Simulation summary

Compound, Space group, Functional, Result
BaZn₂F₇, "Cmmm, #65", r2SCAN, bare Drude plasma energy 1.61 eV; minimum Drude plasma frequency over polarization directions 0.48 eV; lowest plasmon energy 1.61 eV; extent of the optically clear region above the plasmon energy 6.70 eV; solar absorptivity of the opaque material 79 %; luminous transmittance T_lum for a 10 nm thin film 94 %
TaNb₅Ru₂, "I4/mmm, #139", r2SCAN, ΔH_f -0.23 eV/atom
Sr₃FeSb₂O₉, "C2/m, #12", HSE06, calculated minimum vertical gap between the valence and conduction bands 0.39 eV
hexagonal BiPO₄, "P3₁21, #152", r2SCAN, hole effective mass in the ab plane 3.8 m₀; m_h* along c 3.8 m₀
NaTl(SO4)2, C2/m, r2SCAN shifted to the HSE06 gap, long-wavelength refractive index 1.70; ε_inf 2.90; index of refraction n for 589 nm light 1.74; long-wavelength Δn 0.042; birefringence (λ = 589 nm) 0.052; Abbe's number 28
Ru₇B₃, "P6₃mc, #186", r2SCAN, Re(ε) at 633 nm -18; imaginary dielectric function ε_2(633 nm) 30
Ca2Sb, I4/mmm, r2SCAN+rVV10 shifted to the HSE06 gap, long-wavelength refractive index 3.27; ε_inf 10.7; index of refraction n for 589 nm light 3.00; long-wavelength Δn 0.287; birefringence (λ = 589 nm) 1.141; direct absorption onset at α = 1 μm⁻¹ 0.64 eV
C₅H₆N₆S₄, "P-1, #2", r2SCAN+rVV10, hole eff. mass (12° from [101]) 4.0 m₀; hole mass 13° off the (010) normal 7.7 m₀; hole eff. mass (28° from [11−1]) 21 m₀